{"compound": "step CH₃OH* → CH₃* + OH* on the (101̄5) surface of ruthenium precovered with 1.8 (EtCp) per nm²", "system": "1.69 nm² cell", "method": "harmonic transition-state theory on rev-vdW-DF2", "remark": "this method missed its lab check on clean surfaces' barriers; only an estimate, as no saddle converged", "log₁₀ of the forward rate constant kf (s⁻¹) at 200 °C": 8.1, "log₁₀ of the forward rate constant kf (s⁻¹) at 300 °C": 8.9, "log₁₀ of the forward rate constant kf (s⁻¹) at 400 °C": 9.5, "log₁₀(k_−1/s⁻¹), reverse step, per site with θ = 1 for each reacting adsorbate, T = 300 °C": -3.9}
{"compound": "CH₃C(CH)NC(CH₂)NC(CH₂)CH₂* → CH₃C(C)NC(CH₂)NC(CH₂)CH₂* + H* on η2-CuAl(001) (Al/Cu-terminated, axis convention b < c < a)", "method": "harmonic transition-state theory on r2SCAN+rVV10//rev-vdW-DF2", "remark": "the same calculation in rev-vdW-DF2 missed its lab check on barriers", "log₁₀ of the forward rate constant kf (s⁻¹) at 200 °C": -1.1, "log₁₀ of the forward rate constant kf (s⁻¹) at 300 °C": 1.4, "log₁₀ of the forward rate constant kf (s⁻¹) at 400 °C": 3.1, "log₁₀(k_−1/s⁻¹), reverse step, per site with θ = 1 for each reacting adsorbate, T = 300 °C": 4.5}
{"compound": "HCOOH* dissociation to HCO* + OH* on Rh(211) with 1.7 acac/nm² preadsorbed", "system": "1.78 nm² cell, acac: acetylacetonate", "method": "harmonic transition-state theory on rev-vdW-DF2", "remark": "this method missed its lab check on clean surfaces' barriers", "log₁₀ of the forward rate constant kf (s⁻¹) at 200 °C": 7.1, "log₁₀ of the forward rate constant kf (s⁻¹) at 300 °C": 7.9, "log₁₀ of the forward rate constant kf (s⁻¹) at 400 °C": 8.5, "log₁₀(k_−1/s⁻¹), reverse step, per site with θ = 1 for each reacting adsorbate, T = 300 °C": 2.9}
{"compound": "Nb(CH₃)(ads) → Nb(ads) + CH₃(ads) on NbSi₂(101̄2), Si termination, Si precoverage 9.8 nm⁻²", "system": "1.53 nm² cell", "method": "harmonic transition-state theory on rev-vdW-DF2", "remark": "this method missed its lab check on clean surfaces' barriers; the surface itself rearranges", "log₁₀ of the forward rate constant kf (s⁻¹) at 200 °C": 5.6, "log₁₀ of the forward rate constant kf (s⁻¹) at 300 °C": 6.6, "log₁₀ of the forward rate constant kf (s⁻¹) at 400 °C": 7.3, "log₁₀(k_−1/s⁻¹), reverse step, per site with θ = 1 for each reacting adsorbate, T = 300 °C": 0.7}
{"compound": "reaction Ni(acac)2* → Ni(acac)* + acac* on Ni/Si-terminated NiSi(111) precovered with 2.6 N(CH3)2 per nm²", "system": "1.54 nm² cell, acac: acetylacetonate", "method": "harmonic transition-state theory on RPBE//rev-vdW-DF2", "remark": "the layer rearranges into a higher form than its reference, and a lower one may exist; an adsorbed state may be short-lived; a lower path may have been missed; may be too fast, as any rise to the separated fragments isn't counted; DFT didn't follow the whole path; the reactant is unbound in this method, so this means little", "log₁₀ of the forward rate constant kf (s⁻¹) at 200 °C": 13.0, "log₁₀ of the forward rate constant kf (s⁻¹) at 300 °C": 13.1, "log₁₀ of the forward rate constant kf (s⁻¹) at 400 °C": 13.1}
{"compound": "the reaction Cu(dmap)2* → Cu(CH3N(CH3)CH2C(CH3)O)(dmap)* + H* on Al-terminated θ-CuAl2(001) precovered with 21.9 Cu per nm²", "system": "1.83 nm² cell, dmap: 1-dimethylamino-2-propoxide", "method": "harmonic transition-state theory on r2SCAN+rVV10//rev-vdW-DF2", "remark": "the same calculation in rev-vdW-DF2 missed its lab check on clean surfaces' barriers; the surface itself rearranges; a bond is so stretched that an adsorbate may be little more than its pieces; the layer has a lower arrangement that the search missed; the barrier may be far too high, as the path may not begin at the reactant's lowest pose; the layer rearranges into a lower form than its reference; the layer is metastable; may be too fast, as any rise to the separated fragments isn't counted", "log₁₀ of the forward rate constant kf (s⁻¹) at 200 °C": 1.2, "log₁₀ of the forward rate constant kf (s⁻¹) at 300 °C": 3.4, "log₁₀ of the forward rate constant kf (s⁻¹) at 400 °C": 5.0}
{"compound": "CH₂OH* → CHOH* + H* over the clean Al-terminated D023-ZrAl₃(110) surface", "method": "harmonic transition-state theory on optB88-vdW//rev-vdW-DF2", "remark": "the same calculation in rev-vdW-DF2 missed its lab check on barriers", "log₁₀ of the forward rate constant kf (s⁻¹) at 200 °C": -1.5, "log₁₀ of the forward rate constant kf (s⁻¹) at 300 °C": 0.9, "log₁₀ of the forward rate constant kf (s⁻¹) at 400 °C": 2.7, "log₁₀(k_−1/s⁻¹), reverse step, per site with θ = 1 for each reacting adsorbate, T = 300 °C": 5.9}
{"compound": "surface reaction TiCl₄* + SiCl₃* → TiCl₃* + SiCl₄* on the mixed Si/Ti-terminated C54-TiSi₂(131) surface (axes a < b < c)", "method": "harmonic transition-state theory on RPBE//rev-vdW-DF2", "remark": "further bonds break past the saddle", "base-10 logarithm of the per-site forward rate constant in s⁻¹ at 200 °C and unit coverages": -2.3, "base-10 logarithm of the per-site forward rate constant in s⁻¹ at 300 °C and unit coverages": 0.3, "base-10 logarithm of the per-site forward rate constant in s⁻¹ at 400 °C and unit coverages": 2.2, "log₁₀(k_−1/s⁻¹), reverse step, per site with θ = 1 for each reacting adsorbate, T = 300 °C": 6.5}
{"compound": "reaction AlH2(Cp)* → AlH(Cp)* + H* on Al-terminated NiAl(100)", "method": "harmonic transition-state theory on RPBE//rev-vdW-DF2", "remark": "an adsorbate's ring lies on the surface, and has nearly left its metal", "log₁₀ of the forward rate constant kf (s⁻¹) at 200 °C": 6.9, "log₁₀ of the forward rate constant kf (s⁻¹) at 300 °C": 8.1, "log₁₀ of the forward rate constant kf (s⁻¹) at 400 °C": 8.9, "log₁₀(k_−1/s⁻¹), reverse step, per site with θ = 1 for each reacting adsorbate, T = 300 °C": 6.8}
{"compound": "Al(C₂H₅)₂* → Al(C₂H₅)* + C₂H₅* on Al/Ru-terminated RuAl(110)", "method": "harmonic transition-state theory on RPBE//rev-vdW-DF2", "log₁₀ of the forward rate constant kf (s⁻¹) at 200 °C": 12.0, "log₁₀ of the forward rate constant kf (s⁻¹) at 300 °C": 12.1, "log₁₀ of the forward rate constant kf (s⁻¹) at 400 °C": 12.1, "log₁₀(k_−1/s⁻¹), reverse step, per site with θ = 1 for each reacting adsorbate, T = 300 °C": 10.0}
{"compound": "reaction Hf(CH3O)(MeCp)2(CH3)(NH3)* → Hf(CH3O)(MeCp)2(CH3)* + NH3* on Hf/N-terminated HfN(100)", "method": "harmonic transition-state theory on r2SCAN+rVV10//rev-vdW-DF2", "remark": "the same calculation in rev-vdW-DF2 missed its lab check on barriers; the barrier may be far too high, as the path may not begin at the reactant's lowest pose; only an estimate, as no saddle converged", "log₁₀ of the forward rate constant kf (s⁻¹) at 200 °C": -1.4, "log₁₀ of the forward rate constant kf (s⁻¹) at 300 °C": 1.3, "log₁₀ of the forward rate constant kf (s⁻¹) at 400 °C": 3.2, "log₁₀(k_−1/s⁻¹), reverse step, per site with θ = 1 for each reacting adsorbate, T = 300 °C": 0.9}
{"compound": "surface reaction CH₂C(O)CHC(O)O_ads → CH₂C(O)CHCO_ads + O_ads on single-crystal Pt(111)", "method": "harmonic transition-state theory on optB88-vdW//rev-vdW-DF2", "remark": "the same calculation in rev-vdW-DF2 missed its lab check on barriers", "log₁₀ of the forward rate constant kf (s⁻¹) at 200 °C": -0.2, "log₁₀ of the forward rate constant kf (s⁻¹) at 300 °C": 2.1, "log₁₀ of the forward rate constant kf (s⁻¹) at 400 °C": 3.7, "log₁₀(k_−1/s⁻¹), reverse step, per site with θ = 1 for each reacting adsorbate, T = 300 °C": 3.6}